Calculated properties

m-hafnium(IV) oxide, Zr-vacancy pair (Zr_Hf–V_O), on O bonded to 3 Hf at 2.08 Å on average, magnetization 0 μB per cell at charge +2 and 1 μB per cell at charge +1 by HISS (remark: such values missed their lab check) => vertical luminescence energy for conduction-band electron capture, initial defect charge +2 1.10 eV, vertical photoionisation energy for electron release from charge state +1 3.68 eV